Compound & Space group & Case & observed & Method & Remark & Result \\
\hline
Mg$_2$SnSiN$_4$(100) surface & I$\bar{4}$, #82 & 11.8 Å thick film & - & PBEsol & - & mean nearest-neighbor separation 1.869 Å; z$_{max}$ − z$_{min}$ of the slab's atomic positions 10.86 Å; shortest interatomic distance 1.728 Å \\
Au (gold) & - & slab cut parallel to the (311) plane, around 9 angstroms thick, outermost gold swapped out for silver & - & PBEsol & - & vacuum work function 4.51 eV \\
chalcopyrite copper aluminum telluride(110) surface & - & 6.4 Å thick film & - & PBEsol & - & surface formation energy 0.37 J/m^2 \\
Ti (titanium) & - & slab cut parallel to the (0001) plane, around 12 angstroms thick, outermost titanium swapped out for zirconium & - & PBEsol & - & theoretical band gap 0.00 eV \\
Ga2AlPAs2 & P3m1 & (11-20) surface, 7.9 Å film & - & SCAN & - & electron affinity (EA) 4.13 eV \\
PtS$_2$ (platinum(IV) sulfide) & P$\bar{3}$m1, #164 & two-dimensional crystal, 1 monolayer & - & PBE+D3(BJ) & - & minimum optical phonon frequency ω$_{min}$ at the Γ point (imaginary modes negative) 290.7 cm-1 \\
CoPdGe2 & P21 & - & - & PBEsol & - & shortest interatomic distance 2.349 Å \\
LiC & Immm, #71 & substitutional N impurity at the C site, substitution level 1/16 & - & PBE & doubtful: it includes the strain energy of another functional's geometry & substitution energy -0.30 eV \\
TiMo$_2$Si$_6$(001) surface & C222, #21 & 12.9 Å thick film & - & PBE & - & vacuum work function 4.18 eV \\
ZnO & P42/mnm & (110) surface, 5.9 Å film & ZnO (P63mc): ionisation energy = 7.82 eV (photoemission threshold) & PBEsol & - & ionisation energy 6.43 eV \\
CdZnTe$_2$(11$\bar{2}$0) surface & P3m1, #156 & 9.0 Å thick film & - & HSE06@PBE & - & theoretical band gap 2.40 eV \\
LaRhGe$_3$(100) surface & I4mm, #107 & 6.6 Å thick film & - & r2SCAN & - & surface formation energy 1.03 J/m^2 \\
Mn$_3$S$_2$Se(010) surface & Immm, #71 & 7.3 Å thick film & - & revPBE & - & net magnetization 1.87 μB per atom \\
Ga$_2$PSb & P$\bar{4}$m2, #115 & - & - & WC & - & theoretical occupied-unoccupied gap 0.101 eV \\
CaZn$_5$B$_2$N$_6$ & I4/mmm, #139 & - & - & PBE & doubtful & electronic density of states near the Fermi level (within about 0.4 eV) 0.104 states/eV per atom \\
HfTiN2 & Pmmn & W substituting for Ti, 1 in 8 & - & PBEsol & - & electronic density of states near the Fermi level (within about 0.4 eV) 0.362 states/eV per atom \\